Relaxed structures from a DFT study of randomly placed Nb atoms on Sc sites in Al3Sc (Pm-3m); 12.0 per 100 lattice sites, or 48% of the Sc sites

They can include metastable forms, forms that only their symmetry keeps from distorting, and reference structures, such as a clean host or a free molecule. Many lattices were held, and may come from another functional. Learned potentials proposed many of the starting structures, and made any amorphous part.

A periodic cell (156 Al, 25 Nb and 27 Sc atoms), relaxed in PBEsol with the lattice free:
208
Lattice="-0.0013 8.0503 -12.0627 -0.0047 12.0776 8.0431 16.0711 -0.0051 -0.0017" pbc="T T T"
Sc 4.038 8.048 -12.055
Sc 12.034 8.044 -12.054
Al 10.013 8.075 -10.056
Al 12.003 10.089 -10.055
Al 2.037 8.037 -10.03
Al 14.047 8.045 -10.048
Al 6.057 8.06 -10.042
Al 4.064 10.056 -10.029
Al 8.045 10.07 -10.048
Al 16.061 10.08 -10.03
Al 10.031 6.028 -8.052
Al 14.047 6.001 -8.055
Nb 8.049 8.028 -8.073
Sc 12.036 8.057 -8.052
Al 10.012 10.097 -8.054
Nb 12.07 12.058 -8.071
Al 2.028 6.033 -8.049
Al 6.037 6.062 -8.045
Sc 16.064 8.043 -8.046
Nb 4.04 8.059 -8.027
Al 6.064 10.047 -8.047
Al 2.022 10.072 -8.035
Al 14.054 10.093 -8.041
Nb 0.009 12.077 -8.017
Sc 4.036 12.082 -8.039
Nb 8.016 12.105 -8.002
Al 10.05 14.072 -8.031
Al 14.023 14.076 -8.04
Al 12.028 6.023 -6.057
Al 10.026 8.078 -6.058
Al 8.042 10.079 -6.054
Al 6.052 4.025 -6.033
Al 0.008 6.031 -6.047
Al 8.034 6.037 -6.048
Al 4.035 6.066 -6.036
Al 2.034 8.06 -6.04
Al 6.037 8.063 -6.047
Al 14.044 8.066 -6.04
Al 4.047 10.047 -6.037
Al 12.02 10.097 -6.046
Al 16.059 10.085 -6.043
Al 2.003 12.085 -6.041
Al 6.051 12.081 -6.032
Al 10.043 12.099 -6.044
Al 14.03 12.099 -6.044
Al 4.042 14.115 -6.037
Al 8.067 14.089 -6.041
Al 12.019 14.074 -6.049
Al 16.031 14.072 -6.043
Al 2.026 16.089 -6.035
Al 6.037 16.097 -6.042
Al 10.049 16.065 -6.043
Al 14.013 16.062 -6.038
Sc 4.031 4.023 -4.03
Nb 8.027 4.021 -4.045
Sc 12.037 4.015 -4.034
Sc 16.066 4.023 -4.031
Al 6.042 6.045 -4.039
Al 10.022 6.021 -4.03
Al 14.046 6.039 -4.026
Al 2.02 6.057 -4.022
Nb 4.013 8.061 -4.029
Sc 8.047 8.06 -4.028
Sc 12.034 8.055 -4.024
Sc 16.058 8.061 -4.028
Al 2.018 10.065 -4.005
Al 6.034 10.072 -4.033
Al 10.03 10.102 -4.039
Al 14.044 10.085 -4.008
Sc -0.001 12.087 -4.01
Sc 4.018 12.08 -4.032
Nb 8.022 12.081 -4.038
Nb 12.045 12.055 -4.039
Al 2.019 14.093 -3.999
Al 6.034 14.086 -4.033
Al 10.057 14.059 -4.042
Al 14.014 14.073 -4.009
Nb 4.02 16.081 -4.027
Sc 8.04 16.085 -4.015
Nb 12.034 16.095 -4.016
Sc 16.057 16.075 -4.014
Al 2.026 18.085 -4.002
Al 6.038 18.099 -4.03
Al 10.032 18.095 -4.037
Al 14.032 18.084 -4.01
Nb 8.044 20.084 -4.017
Sc 16.061 20.107 -4.005
Al 4.071 2.012 -2.008
Al 8.047 2.023 -1.99
Al 11.998 2.019 -1.996
Al 16.063 2.001 -2.013
Al 2.017 4.045 -2.009
Al 6.069 4.015 -2.013
Al 10.008 4.005 -1.985
Al 14.037 4.032 -1.998
Al 8.038 6.021 -2.016
Al 12.028 6.022 -1.991
Al 4.032 6.055 -2.023
Al 16.062 6.057 -1.998
Al 2.01 8.075 -2.003
Al 6.03 8.07 -2.027
Al 10.033 8.067 -2.009
Al 14.053 8.068 -1.994
Al 4.023 10.072 -2.009
Al 8.041 10.094 -2.025
Al 12.043 10.097 -2.005
Al 16.066 10.061 -1.985
Al 2.029 12.074 -1.983
Al 6.031 12.076 -2.018
Al 10.051 12.091 -2.025
Al 14.029 12.093 -1.982
Al 4.021 14.078 -2.004
Al 8.056 14.053 -2.025
Al 12.04 14.059 -2.002
Al 16.037 14.083 -1.974
Al 2.017 16.087 -2
Al 6.019 16.092 -2.028
Al 10.052 16.056 -2.018
Al 14.024 16.052 -1.989
Al -0.004 18.083 -1.992
Al 4.033 18.108 -2.002
Al 8.034 18.12 -2.021
Al 12.027 18.078 -2.01
Al 2.021 2.015 0.024
Al 6.08 2.008 0.014
Al 9.997 2.035 0.018
Al 14.037 2.021 0.017
Sc -0.001 4.037 0.012
Sc 4.036 4.034 0.013
Nb 12.033 4.013 0.006
Nb 8.007 4.07 0.022
Al 6.043 6.041 0.019
Al 10.034 6.017 0.037
Al 14.04 6.042 0.033
Al 2 6.065 0.012
Sc 4.04 8.048 0.008
Sc 8.036 8.055 -0.006
Sc 12.026 8.054 0.006
Nb 16.05 8.053 -0.009
Al 2.015 10.062 -0.003
Al 6.031 10.084 0.009
Al 10.027 10.084 0.006
Al 14.052 10.076 -0.003
Nb 0.029 12.05 0.004
Nb 4.043 12.077 0.016
Nb 8.012 12.062 -0.016
Nb 12.014 12.051 0.023
Al 2.011 14.08 -0.01
Al 6.029 14.061 -0.004
Al 10.044 14.058 -0.019
Al 14.035 14.083 -0.021
Nb 0.001 16.108 0.006
Sc 4.038 16.097 0.007
Sc 8.024 16.091 -0.021
Nb 12.013 16.109 -0.006
Al 2.003 4.042 2.038
Al 6.063 4.016 2.034
Al 10.021 4.029 2.027
Al 14.041 4.05 2.025
Al 8.06 6.033 2.038
Al 12.025 6.024 2.031
Al 16.039 6.043 2.02
Al 4.034 6.055 2.034
Al 10.032 8.032 2.031
Al 14.038 8.031 2.012
Al 2.01 8.059 2.007
Al 6.047 8.065 2.035
Al 16.064 10.041 1.979
Al 4.034 10.065 2.01
Al 8.041 10.073 2.026
Al 12.027 10.065 2.012
Al 2.027 12.064 1.984
Al 6.052 12.061 2.012
Al 10.017 12.068 2.003
Al 14.043 12.075 1.973
Al 4.034 14.07 1.999
Al 8.042 14.07 2.014
Al 12.029 14.081 1.97
Al 16.054 14.077 1.969
Al 2.001 16.098 1.991
Al 10.017 16.078 1.992
Al 14.047 16.07 1.967
Al 2.014 6.046 4.019
Al 6.055 6.057 4.032
Sc 16.057 8.049 4.018
Nb 4.043 8.054 4.024
Nb 8.05 8.058 4.001
Nb 12.015 8.079 4.016
Al 2.025 10.047 3.999
Al 6.055 10.047 4.026
Al 10.025 10.049 4.025
Al 14.029 10.047 3.998
Sc 4.031 12.071 4.026
Nb 8.05 12.07 4.041
Sc 12.033 12.08 4.021
Sc 16.062 12.056 4.006
Al 2.011 14.082 3.991
Al 6.065 14.08 4.028
Al 10 14.093 4.03
Al 14.05 14.077 3.984
Al 4.051 10.035 6.037
Al 8.043 10.05 6.025
Al 12.013 10.035 6.032
Al 16.058 10.046 6.033
Al 2.013 12.053 6.035
Al 6.066 12.066 6.04
Al 10.009 12.076 6.044
Al 14.043 12.058 6.03

A periodic cell (156 Al, 25 Nb and 27 Sc atoms), relaxed in PBEsol with the lattice free:
208
Lattice="-12.0669 -8.0442 -4.0157 -8.0467 4.017 12.0639 -4.0174 12.0647 -8.0432" pbc="T T T"
Sc -16.073 4.01 -12.043
Al -14.054 4.004 -10.014
Al -12.04 6.036 -10.019
Al -10.068 8.04 -10.022
Nb -16.067 4.028 -8.054
Nb -12.064 8.048 -8.052
Al -14.054 2.008 -8.037
Nb -12.043 4.01 -8.02
Al -14.033 6.012 -8.031
Al -10.064 6.041 -8.029
Nb -8.026 8.033 -8.045
Al -6.057 10.04 -8.004
Al -12.022 -2.007 -6.053
Al -14.057 0.021 -6.066
Al -16.065 2.018 -6.075
Al -12.038 2.02 -6.055
Al -18.091 3.999 -6.071
Al -14.034 4.018 -6.056
Al -10.051 8.032 -6.055
Al -10.027 0.004 -6.049
Al -8.071 2.006 -6.042
Al -10.056 4.028 -6.045
Al -16.039 6.013 -6.048
Al -12.033 6.021 -6.047
Al -8.084 6.051 -6.044
Al -14.035 8.026 -6.049
Al -6.064 8.063 -6.006
Al -8.062 10.035 -6.027
Al -4.029 10.043 -5.989
Al -6.053 12.024 -6.012
Al -14.05 2.02 -4.055
Nb -12.053 8.021 -4.052
Al -10.052 10.033 -4.055
Sc -12.053 -4.018 -4.004
Al -14.062 -2.002 -4.033
Al -10.015 -2.002 -4.027
Sc -16.081 0.013 -4.035
Sc -12.045 0.003 -4.034
Nb -8.04 -0.006 -4.024
Al -18.095 2.014 -4.05
Al -10.042 2.008 -4.035
Al -6.066 1.994 -4.003
Sc -16.07 4.018 -4.025
Nb -12.066 3.998 -4.01
Sc -8.058 4.024 -4.021
Sc -4.046 4.022 -4.015
Al -18.09 6.022 -4.022
Al -14.029 6.021 -4.04
Al -10.07 6.035 -4.05
Al -6.058 6.058 -4.032
Sc -16.074 8.037 -4.029
Nb -8.075 8.043 -4.019
Nb -4.042 8.03 -4.011
Al -14.05 10.031 -4.021
Al -6.045 10.053 -4.05
Nb -8.063 12.073 -4.024
Al -8.059 10.052 -2.054
Al -12.052 -6.049 -1.992
Al -14.072 -4.033 -2.006
Al -10.025 -4.014 -1.993
Al -16.084 -1.997 -2.005
Al -12.024 -1.996 -1.997
Al -8.034 -2.004 -1.997
Al -18.092 0.012 -2.004
Al -14.058 0.008 -1.999
Al -10.033 -0.001 -2.004
Al -6.063 -0.026 -1.987
Al -16.081 2.006 -2
Al -12.027 2.006 -2.011
Al -8.058 1.998 -2.001
Al -4.051 1.989 -1.996
Al -18.099 4.02 -1.989
Al -14.054 4.026 -2.021
Al -10.055 4.022 -2.012
Al -6.061 4.007 -2
Al -1.997 4.033 -2.018
Al -20.104 6.01 -1.984
Al -16.064 6.039 -1.997
Al -12.051 6.048 -2.027
Al -8.083 6.042 -2.018
Al -4.014 6.048 -2.028
Al -18.087 8.043 -1.989
Al -14.047 8.044 -1.999
Al -10.081 8.037 -2.028
Al -6.045 8.059 -2.047
Al -16.075 10.032 -1.986
Al -12.066 10.031 -2.008
Al -10.071 12.03 -2.024
Al -14.075 -6.065 -0.014
Sc -16.098 -4.031 -0.003
Sc -12.057 -4.03 0.001
Al -14.071 -1.99 0.008
Al -10.03 -2.003 -0.011
Al -6.041 -2.031 0.009
Nb -16.078 -0.002 -0.015
Nb -12.063 -0.006 0.012
Nb -8.065 0.01 -0.005
Nb -4.014 -0.028 -0.011
Al -14.071 1.988 0.012
Al -10.044 2.005 -0.02
Al -6.053 1.985 -0.008
Al -2.016 1.991 0.014
Nb -20.111 4.02 0.009
Sc -16.072 4.024 0.006
Sc -12.074 4.026 0.003
Nb -8.028 4.044 0.01
Sc -4.017 4.027 -0.01
Al -10.063 6.042 -0.031
Al -6.046 6.037 -0.021
Al -14.076 6.064 0
Sc -20.106 8.035 0.021
Nb -16.102 8.03 -0.005
Nb -12.073 8.069 0.03
Sc -8.051 8.062 -0.009
Al -14.08 10.032 0.013
Al -18.103 10.051 0.045
Al -10.085 10.061 -0.015
Nb -12.076 12.058 0.017
Sc -8.039 12.053 -0.012
Al -10.063 14.051 0.005
Al -18.093 2.018 0.051
Al -22.102 6.008 0.055
Al -18.091 6.023 0.051
Al -14.075 -4.016 2.005
Al -16.089 -1.985 2.013
Al -12.057 -2.006 1.997
Al -8.016 -2.032 1.984
Al -18.093 0.033 2.038
Al -14.092 0.006 2.003
Al -10.052 -0.016 1.988
Al -6.028 -0.045 1.982
Al -20.084 2.021 2.045
Al -16.11 2.003 2.032
Al -12.07 1.992 2.002
Al -8.038 2 1.975
Al -4.032 1.972 1.995
Al -18.093 4.02 2.033
Al -14.092 4.02 2.019
Al -10.045 4.015 1.992
Al -6.039 4.003 1.99
Al -20.087 6.015 2.045
Al -16.112 6.044 2.029
Al -8.051 6.033 1.993
Al -12.085 6.052 2.005
Al -18.092 8.038 2.038
Al -14.108 8.052 2.001
Al -10.066 8.054 2.007
Al -16.112 10.043 2.022
Al -12.093 10.065 2.003
Al -8.047 10.073 2.026
Al -14.092 12.041 2.017
Al -10.058 12.058 2.026
Al -12.074 14.05 2.018
Al -22.1 4.028 2.056
Sc -16.085 -4.033 4.027
Al -18.096 -1.982 4.037
Al -14.086 -2.007 4.025
Nb -16.074 -0.019 4.022
Sc -12.066 -0.016 4.032
Sc -8.049 -0.018 4.004
Al -22.1 2.025 4.023
Al -18.081 2.007 4.03
Al -14.114 2.004 4.028
Al -10.058 1.996 4.004
Al -6.034 1.986 3.994
Nb -20.08 4.004 4.013
Nb -16.066 4.041 4.025
Sc -12.079 4.013 4.016
Sc -8.039 4.019 4.018
Al -18.089 6.031 4.028
Al -14.112 6.041 4.019
Al -10.062 6.036 4.019
Al -6.024 6.051 4.032
Nb -16.086 8.069 4.003
Sc -12.074 8.06 4.034
Sc -8.048 8.053 4.022
Al -14.11 10.059 4.022
Sc -12.075 12.06 4.046
Nb -20.127 -0.02 4.053
Al -10.042 10.078 4.056
Al -20.093 -2.003 6.043
Al -18.072 0.028 6.023
Al -14.112 0.008 6.049
Al -10.046 -0.042 6.048
Al -16.111 2.011 6.03
Al -12.109 2.001 6.039
Al -8.042 1.982 6.041
Al -4.029 1.992 6.012
Al -14.12 4.009 6.037
Al -10.067 4.014 6.032
Al -6.03 4.029 6.034
Al -12.098 6.029 6.035
Al -8.032 6.05 6.049
Al -14.108 8.048 6.026
Al -18.092 -4.019 6.053
Al -16.088 -1.99 6.052
Al -10.046 8.077 6.056
Al -12.063 10.07 6.055
Al -18.084 -2.006 8.064
Nb -16.101 -0.008 8.077
Sc -12.088 -0.008 8.051
Al -14.123 2.002 8.068
Al -10.059 1.985 8.063
Sc -12.088 4.007 8.052
Sc -8.042 4.015 8.056
Al -10.056 6.037 8.055
Al -12.111 1.99 10.082
Al -10.067 4.004 10.073

A periodic cell (156 Al, 25 Nb and 27 Sc atoms), relaxed in PBEsol with the lattice free:
208
Lattice="-4.0196 12.0866 -0.0028 -0.0008 0.0034 -16.0843 -16.0658 -4.0245 0.0002" pbc="T T T"
Al -14.074 -2.014 -16.072
Al -10.036 -1.995 -16.057
Sc -16.085 0.013 -16.075
Nb -12.042 -0.018 -16.068
Nb -7.991 -0.002 -16.068
Nb -4.005 -0.003 -16.082
Nb -0.045 -0.006 -16.067
Al -14.044 1.997 -16.062
Al -6.028 2.032 -16.052
Al -2.03 2.017 -16.075
Sc -16.083 4.028 -16.078
Nb -12.059 4.008 -16.075
Nb -4.028 4.025 -16.061
Al -6.024 6.018 -16.064
Al -14.052 6.054 -16.055
Nb -16.096 8.081 -16.076
Sc -12.029 8.064 -16.064
Sc -8.024 8.057 -16.07
Sc -4.034 8.053 -16.072
Al -10.026 10.098 -16.054
Al -6.033 10.098 -16.08
Al -10.025 2.027 -16.041
Al -10.035 6.019 -16.034
Al -16.09 -2.013 -14.068
Al -12.049 -2.005 -14.091
Al -8.02 -1.988 -14.067
Al -14.065 -0.001 -14.072
Al -10.016 0.036 -14.092
Al -6.024 0.036 -14.077
Al -2.019 0.025 -14.071
Al -16.064 2.002 -14.064
Al -12.015 2.023 -14.079
Al -8.025 2.033 -14.094
Al -4.036 2.026 -14.081
Al -18.088 4.041 -14.077
Al -14.033 4.028 -14.074
Al -10.023 4.017 -14.064
Al -6.037 4.007 -14.075
Al -2.03 3.999 -14.066
Al -12.023 6.031 -14.057
Al -4.043 6.015 -14.067
Al -16.06 6.072 -14.09
Al -6.04 8.049 -14.058
Al -18.104 8.085 -14.09
Al -14.046 8.073 -14.086
Al -8.042 10.087 -14.068
Al -4.04 10.101 -14.069
Al -8.041 6.013 -14.042
Al -10.028 8.048 -14.047
Nb -16.06 -4.004 -12.082
Al -14.086 -2.006 -12.087
Al -10.005 -2.002 -12.076
Nb -16.097 0.004 -12.065
Sc -12.043 -0.006 -12.074
Nb -8.042 0.008 -12.097
Sc -4.022 -0.003 -12.068
Al -14.055 2.014 -12.088
Al -10.017 2.026 -12.104
Al -6.027 2.012 -12.098
Al -2.014 2.014 -12.078
Sc -16.075 4.045 -12.076
Nb -12.053 4.025 -12.074
Nb -4.017 4.021 -12.064
Al -10.038 6.037 -12.085
Al -6.04 6.028 -12.081
Al -2.025 6.021 -12.071
Al -18.096 6.074 -12.071
Al -14.023 6.064 -12.084
Sc -16.057 8.075 -12.073
Nb -12.028 8.099 -12.091
Nb -8.034 8.075 -12.088
Sc -4.029 8.063 -12.075
Al -10.047 10.082 -12.061
Al -6.031 10.086 -12.058
Nb -7.997 4.002 -12.041
Al -16.092 -2.02 -10.082
Al -12.035 -2.01 -10.067
Al -14.081 -0.005 -10.078
Al -10.001 0 -10.078
Al -6.03 -0.012 -10.065
Al -2.013 -0.003 -10.068
Al -16.074 2.008 -10.075
Al -12.028 2.02 -10.087
Al -8.016 1.997 -10.086
Al -4.023 2 -10.074
Al -18.098 4.039 -10.057
Al -14.047 4.043 -10.084
Al -10.034 4.04 -10.103
Al -6.01 4.016 -10.084
Al -2.023 4.007 -10.083
Al -4.034 6.039 -10.071
Al -16.071 6.062 -10.067
Al -12.025 6.07 -10.098
Al -8.044 6.059 -10.103
Al -18.107 8.066 -10.07
Al -14.018 8.077 -10.065
Al -10.055 8.076 -10.085
Al -6.027 8.08 -10.071
Al -12.024 10.077 -10.063
Al -8.043 10.084 -10.063
Al -4.047 10.084 -10.053
Al -10 -2.012 -8.071
Sc -12.049 -0.006 -8.062
Nb -8.009 0.029 -8.051
Nb -0.035 0.023 -8.084
Al -14.07 2.011 -8.059
Al -10.02 2.009 -8.083
Al -6.007 1.994 -8.075
Sc -16.085 4.043 -8.052
Sc -12.043 4.026 -8.066
Sc -8.02 4.04 -8.069
Sc -4.016 4.017 -8.054
Al -14.049 6.062 -8.074
Al -10.042 6.06 -8.099
Al -6.006 6.051 -8.063
Nb -4.007 8.017 -8.062
Sc -16.084 8.068 -8.055
Sc -8.019 8.062 -8.063
Al -10.05 10.083 -8.088
Al -6.004 10.084 -8.055
Al -14.088 -2.015 -8.046
Sc -16.093 0.004 -8.049
Nb -4.003 0.017 -8.046
Al -2.02 1.991 -8.049
Al -2.032 6.046 -8.036
Al -18.132 6.052 -8.037
Nb -12.049 8.039 -8.034
Al -8.015 -2.007 -6.067
Al -6.004 -0.001 -6.061
Al -10.039 8.077 -6.056
Al -5.99 8.081 -6.051
Al -8.002 10.094 -6.061
Al -4.036 10.084 -6.051
Al -16.09 -2.026 -6.018
Al -12.067 -2.012 -6.033
Al -14.087 -0.015 -6.025
Al -10.025 -0.006 -6.043
Al -1.983 -0.002 -6.043
Al -16.107 2.008 -6.015
Al -12.055 2.009 -6.036
Al -8.009 2.015 -6.048
Al -3.997 2.006 -6.034
Al -18.125 4.043 -6.025
Al -14.07 4.033 -6.034
Al -10.031 4.033 -6.039
Al -6.003 4.028 -6.028
Al -2.024 4.019 -6.003
Al -8.005 6.045 -6.043
Al -16.116 6.055 -6.032
Al -12.045 6.054 -6.048
Al -4.016 6.055 -6.012
Al -18.131 8.057 -6.033
Al -14.053 8.072 -6.044
Nb -16.071 -3.996 -3.977
Al -14.09 -2.007 -3.999
Al -10.037 -2.007 -4.001
Nb -16.084 -0.011 -4.015
Sc -12.053 -0.006 -4.01
Sc -8.021 0.008 -4.008
Sc -4.012 0.004 -4.023
Al -14.082 1.999 -3.999
Al -10.035 2.011 -3.98
Al -6.005 2.02 -3.993
Al -2.005 2.017 -4.004
Sc -16.089 4.04 -4.007
Sc -12.049 4.024 -4.007
Sc -8.017 4.024 -4.013
Nb -4.016 4.001 -4.013
Al -10.03 6.045 -4.011
Al -5.987 6.042 -4.011
Al -2.049 6.034 -4.011
Al -18.122 6.065 -4.02
Al -14.067 6.051 -4.006
Sc -16.076 8.071 -4.015
Sc -12.046 8.069 -4.011
Sc -8.018 8.067 -4.026
Nb -4.045 8.09 -4.006
Al -10.029 10.082 -4.04
Al -5.998 10.094 -4.036
Al -16.091 -2.01 -1.995
Al -12.068 -2.008 -1.971
Al -8.033 -2.001 -1.98
Al -14.071 -0.015 -1.987
Al -10.029 0.011 -1.96
Al -6.006 0.031 -1.978
Al -2.008 0.024 -1.994
Al -16.097 1.996 -2.012
Al -12.036 2 -1.962
Al -8.018 2.021 -1.957
Al -4.008 2.023 -1.979
Al -18.11 4.035 -2.009
Al -14.058 4.022 -1.985
Al -10.033 4.012 -1.968
Al -6.003 4.016 -1.979
Al -2.031 4.014 -2.012
Al -12.047 6.034 -1.976
Al -8.01 6.036 -1.995
Al -4.02 6.024 -2.016
Al -16.095 6.066 -1.988
Al -18.11 8.074 -1.984
Al -14.07 8.072 -1.973
Al -10.031 8.059 -2
Al -6.014 8.061 -2.007
Al -8.011 10.091 -2
Al -4.031 10.095 -2.005
Nb -8.03 4.067 -0.016
Al -2.036 6.025 -0.008
Al -18.099 6.076 -0.004
